Simulation summary

formula	symmetry	system	functional	¹⁷O principal hyperfine coupling constant (smallest in magnitude) [MHz]	intermediate-magnitude principal value of the ¹⁷O hyperfine tensor [MHz]	oxygen-17 hyperfine interaction tensor eigenvalue farthest from zero [MHz]	core-polarization contribution to the ¹⁷O isotropic hyperfine coupling constant [MHz]
alpha-quartz SiO2	P3221	Au on Si's site, charge +1, spin 1, about C1 symmetry, nucleus: O with 1 Si at 1.65 Å and 1 Au at 1.87 Å, 1.87 Å from the atom with the most spin, the lower in isotropic coupling's size of 2 such	HSE	14.2	17.3	-65.7	23.5